DFT results

Compound	Symmetry	Functional	⟨d⟩ from the Sn site to its 4 NNs [Å]
tin(IV) oxide (SnO2)	C2/c, no. 15	PBEsol	1.997
Ge1 N4 Sn2	Pm, no. 6	PBE	2.050
Sn3Si5	Pm	r2SCAN	2.626
Ge1 Mg2 O6 Sn1	Cc, no. 9	r2SCAN	1.943
MgSnO2	Cm	PBE	2.494